- ScZr4S8 (R-3m): DFT-r2SCAN formation enthalpy -1.91 eV per atom
- Ge3SiTe4 (R3m): r²SCAN+rVV10 incompressibility 37 GPa
- Hf7Sn8VF48 (#139): r²SCAN0 mean atomic volume 20.7 Å3/atom
- Hg2CdSe2S(100) surface (#36): r²SCAN+rVV10 valence band maximum below the vacuum level 5.89 eV
- CaPtIn (#62): r²SCAN+rVV10 net magnetic moment μ 0.00 μB/atom
- Ba2MgCu2 (Immm): DFT-r2SCAN net magnetic moment μ 0.06 μB/atom
- NaMgFe(SO4)3 (#161): r²SCAN+U largest site-resolved magnetic moment 4.05 μ_B, magnetization 0.00 T, lowest energy among non-FM spin configurations, referenced to FM -23 meV per magnetic atom
- SrCaCrNbO6(010) surface (#7): DFT-r2SCAN surface energy σ 1.50 J/m2
- Zn16H (#156), non-spin-polarized: DFT-r2SCAN mean atomic volume 14.1 Å3/atom
- α-PbF2: the Bethe-Salpeter equation (on r²SCAN's bands) BSE binding energy of the lowest singlet exciton 0.806 eV, splitting between the lowest singlet and the lowest bright exciton 0.000 meV, E(first non-dark singlet) − E(S_1) 0.000 meV, total oscillator strength of the first bright excitonic transition 0.32 per nm³, f_osc (first bright exciton, optimal polarization) 1.0 per nm³, ΔE_ST 484.0 meV
- GdYAl4 (#216): DFT-r2SCAN mean atomic volume 20.3 Å3/atom
- zinc-blende CdSe, non-spin-polarized: DFT-r2SCAN density ρ 5.52 g cm⁻³, crystal binding energy relative to isolated atoms 2.57 eV per atom; vs measured: CdSe (P63mc): cohesive energy 484 kJ/mol, or 2.51 eV per atom (heats of formation); CdSe (zincblende, F-43m): density 5.74 g/cm³ (300 K)